First-principles data

PBEsol predicts that an Al atom occupying a Ge lattice site (site 5 of 5) in rhombohedral Ge13Si [R3] (1 in 52) (remark: doubtful) has an energy of substitution of 0.32 eV.
rVV10 gives a Cl atom occupying a S lattice site (site 1 of 6) in monoclinic TaMoS3Te [Pm] (1 in 12) an energy of substitution of 0.54 eV.